Computed values

Task: estimate the MACE-MPA-0 (machine-learned potential) result for FeCr2CSn [P4/mmm].
Answer: G_VRH 83.81 GPa, E_Hill 209.7 GPa, c11 265.7 GPa, c12 32.02 GPa, c13 91.33 GPa and c33 329.7 GPa

Task: estimate the DFT (PBEsol) result for SiGe [Pmm2].
Answer: G_VRH 55.55 GPa, E_Hill 135.9 GPa, ν_VRH 0.223, empirically estimated Vickers hardness 8.388 GPa and longitudinal sound velocity v_l (polycrystalline) 6.323 km/s

Task: estimate the PET-OMAD-S (machine-learned potential) result for TaNbVC2 [R3m].
Answer: G_VRH 112.0 GPa, E_Hill 289.2 GPa, c11 419.7 GPa, c12 119.1 GPa, c13 151.2 GPa and c33 391.6 GPa

Task: estimate the SevenNet-0 (machine-learned potential) result for NaThCuS3 [Cmcm].
Answer: G_VRH 13.46 GPa, E_Hill 35.76 GPa, ν_VRH 0.328, longitudinal sound velocity v_l (polycrystalline) 3.245 km/s, aggregate shear-wave velocity V_S 1.640 km/s and Θ_D (elastic) 192.7 K

Q: What does SevenNet-l3i5 (machine-learned potential) give for SrBaHf2O6 [P4/mmm]?
A: The G_VRH is 96.66 GPa, the E_Hill is 241.5 GPa, the c11 is 321.9 GPa, the c12 is 81.16 GPa, the c13 is 79.35 GPa and the c33 is 322.3 GPa.

Q: What does DFT-LDA give for TaNbN2 [Imm2]?
A: The G_VRH is 268.4 GPa, the E_Hill is 647.3 GPa, the ν_VRH is 0.206, the longitudinal sound velocity v_l (polycrystalline) is 7.794 km/s and the aggregate shear-wave velocity V_S is 4.744 km/s.

Task: estimate the r2SCAN meta-GGA result for Au3Pd [Pm-3m] (using the Au3Cu cell parameters).
Answer: G_VRH 34.49 GPa, E_Hill 97.97 GPa, c11 230.3 GPa, c12 192.2 GPa, c44 51.28 GPa and ν_VRH 0.420

Task: estimate the DFT (PBEsol) result for zinc oxide (ZnO) [F-43m].
Answer: G_VRH 39.54 GPa, E_Hill 108.8 GPa, c11 170.9 GPa, c12 132.8 GPa and c44 64.18 GPa
Experimentally, ZnO (wurtzite, P63mc) has a Young's modulus of 124 GPa. Experimentally, ZnO (zincite, P63mc) has a shear modulus of 46.3 GPa (298 K, isotropic average, constant electric field).